freestanding (111)-oriented cubic fluorite CeO<sub>2</sub> (Fm-3m) film 6 cation layers thick, 1 Zr_Ce in a bare 1×2 cell of 102 Å², dopants in the first cation layer | LDA on r2SCAN+rVV10 geometries (remark: the same calculation in r2SCAN+rVV10 missed its lab check) | segregation energy from the film's middle (negative if favorable) 0.189 eV per Zr